Simulation summary

1. monoclinic Fe5Mn2Ni5 (C2/m, no. 12): HSE06 average DOS within approximately ±0.4 eV of the Fermi level 0.297 states/eV per atom, electron spin polarization in an energy window around E_F -34.34 %, max. atomic spin moment m_s 3.682 μ_B
2. In7GaSe6S2 (P3m1), Cd substituting for In (site 2 of 7), 1 in 21: DD-r²SCANH (remark: doubtful) net spin magnetisation per cell 1 μ_B
3. rhombohedral WMoS2Te2 (R3m, no. 160), Bi dopant on a S site (next to 3 Mo), 1 in 8: PET-OMat-S (machine-learned potential) (remark: doubtful: it includes the strain energy of another functional's geometry) energy of substitution 1.88 eV
4. elpasolite-type K2LiFeF6, Br dopant on a F site, 1 in 24: HSE06 mean dopant-site bond length (CN = 2) 2.529 Å, change in average atomic volume 8.389 %
5. MoCuAl4 (P4/mmm), Fe substituting for Cu, 1 in 4: PBEsol+DMFT maximum long-time d-shell magnetic moment in the paramagnetic phase 1.457 μ_B, highest instantaneous on-site magnetic moment of the d electrons 1.981 μ_B
6. CsLiHgF6 (P312), (11-20) surface, 8.2 Å film: r2SCAN (remark: doubtful: the cells may differ in a second way, such as a distortion that only some of them made, so their differences needn't come from the stated change) electron affinity (EA) 7.53 eV
7. tetragonal Ta2Co (I4/mcm, no. 140), Ir dopant on a Co site, 1 in 8: HSE06 average DOS within approximately ±0.4 eV of the Fermi level 0.649 states/eV per atom
8. rhombohedral BaCa2Mg2Sn2 (R-3m, no. 166), (10-11) surface, 13.0 Å film: r2SCAN average DOS within approximately ±0.2 eV of the Fermi level 0.485 states/eV per atom
9. orthorhombic BiAlO3 (Pcca, no. 54): HSE06 calculated band-gap energy 3.54 eV
10. tetragonal Sc2BiO2 (I4/mmm, no. 139), (1 0 1) surface, 10.5 Å film: r²SCAN+D3(BJ)-ATM (remark: doubtful) average DOS within approximately ±0.2 eV of the Fermi level 0.093 states/eV per atom
11. trigonal Zr3S5Te (P31m, no. 157), freestanding sheet, 3 layers: GLLB-SC calculated minimum vertical band gap 1.993 eV
12. trigonal HgAlSCl (P3m1, no. 156), (11-20) surface, 3.6 Å film: PBEsol calculated minimum vertical band gap 1.879 eV